DFT results

crystal & system & theory & remark & result \\
\hline
C₂H₂ on clean TiN(100) & coverage 0.86 per nm², intact & r2SCAN+rVV10 & - & shortest interfacial C-Ti bond, adsorbate C to substrate Ti 2.15 Å; largest Δd(C-C) on adsorption 0.150 Å; largest-magnitude change in C-H bond length on adsorption (signed) 0.039 Å \\
C₂H₂/C54-TiSi₂(001), clean surface & coverage 0.64 per nm², intact & rev-vdW-DF2 & the thin slab distorts; the surface is metastable, as it has a lower form & shortest interfacial C-Ti bond, adsorbate C to substrate Ti 2.35 Å \\